DFT results

r2SCAN ΔSCF run on slab of orthorhombic Hf0.5Zr0.5O2 between the (001) faces of two tungsten electrodes, W atom (bonded to 1 O at 2.09 Å, 6 W at 2.50 to 3.14 Å and 1 La at 3.41 Å; bonded to the added La; in the electrode's outer plane that the polarization points towards) at La on Hf's site (2.4 Å into the orthorhombic Hf0.5Zr0.5O2 from the electrode's outer plane that the polarization points towards) in a stack (remark: atoms' shifts narrowly missed their lab check; one small model of the interface) finished: W 4f binding energy shift with respect to the same atom without the defect = -0.16 eV